2H-AlN, Zn(Al)–v(Al) complex, charge 0, spin 1, about Cs symmetry, nucleus: Zn with 4 N at 1.98 to 2.04 Å, part of the defect, 3.16 Å from the atom with the most spin / HSE06 (remark: the ground state is unsure; may be spin-contaminated) / quadrupole coupling constant of ⁶⁷Zn: 11.7 MHz / EFG asymmetry (V_xx − V_yy)/V_zz: 0.28 / site spin magnetisation (Voronoi-cell integration): -0.010 electrons / l = 0 projected spin population in the atom's PAW sphere: 0.005 electrons / integrated p spin density inside the atomic PAW sphere: 0.005 electrons / N_d↑ − N_d↓ in the atom's PAW sphere: -0.021 electrons
InGaZnO4 (P2/m, No. 10), Li(Zn)–Zn(Ga) complex, Ga and Zn ordered in rows, charge -1, spin 1/2, about C1 symmetry, nucleus: Zn with 4 O at 1.97 to 1.99 Å, 1.97 Å from the atom with the most spin / DD-PBE0 on HSE06 geometries / quadrupole coupling constant of ⁶⁷Zn: -4.92 MHz / site spin magnetisation (Voronoi-cell integration): 0.000 electrons
wurtzite ZnO (P63mc), Re on Zn's site, charge +2, spin 3/2, about Cs symmetry, nucleus: Zn with 4 O at 1.92 to 2.09 Å, 3.06 Å from the atom with the most spin, mean of 2 alike / DD-PBE0 on HSE06 geometries / quadrupole coupling constant of ⁶⁷Zn: 30.4 MHz / site spin magnetisation (Voronoi-cell integration): 0.009 electrons
beta-Ga2O3, Fe(Ga)–Zn(Ga) complex, charge +2, spin 3, on the Ga site with 4 O at a mean 1.84 Å and the Ga site with 6 O at a mean 2.00 Å, about C1 symmetry, nucleus: Zn with 4 O at 1.89 to 2.00 Å, part of the defect, 3.3 Å from the atom with the most spin / PBEsol on HSE06 geometries (remark: the ground state is unsure; not a gapped ground state in this method) / quadrupole coupling constant of ⁶⁷Zn: -18.0 MHz / site spin magnetisation (Voronoi-cell integration): 0.032 electrons
α-Al2O3 (R-3c), C on Al's site next to Zn on Al's site, charge +3, spin 3/2, about C3 symmetry, nucleus: Zn with 3 O at 1.88 Å, part of the defect, 5.19 Å from the atom with the most spin / HSE06 (remark: a state with opposed spins is lower; the ground state is unsure) / quadrupole coupling constant of ⁶⁷Zn: 46.6 MHz / EFG asymmetry (V_xx − V_yy)/V_zz: 0.00 / site spin magnetisation (Voronoi-cell integration): 0.000 electrons
wurtzite GaN (P63mc), Mn on Ga's site next to Zn on Ga's site, charge -1, spin 2, about Cs symmetry, nucleus: Zn with 4 N at 2.02 to 2.09 Å, part of the defect, 3.11 Å from the atom with the most spin / HSE06 / quadrupole coupling constant of ⁶⁷Zn: 9.63 MHz / EFG asymmetry (V_xx − V_yy)/V_zz: 0.50 / site spin magnetisation (Voronoi-cell integration): 0.000 electrons / l = 0 projected spin population in the atom's PAW sphere: 0.002 electrons / N_d↑ − N_d↓ in the atom's PAW sphere: -0.003 electrons